First-principles data

According to r²SCAN molecular dynamics, one impact of a neutral 25 eV Ar atom on HCl-treated α-cristobalite SiO2(101), 4.9 single silanols and 2.5 added HCl per nm² (incident along the normal, aimed at a point 0.1 Å from the highest Si atom, on a line that passes 1.16 Å from H 0.5 Å above the top and 0.81 Å from O 0.1 Å below the top, slab at 0 K) (remark: not checked against measurements; one trajectory, not a mean) has a final polar angle of the scattered Ar atom relative to the surface normal of 45 deg and a scattering angle θ of reflected argon (from the direction of incidence) of 135 deg.